Computed values

Li2MnSi [P4/nmm] was studied in r²SCAN, where its atomic volume equals 14 A^3/atom.
Within r2SCAN+U, Fe4TmBaO7 [C2, No. 5] is found to have an atomic volume of 14 A^3/atom.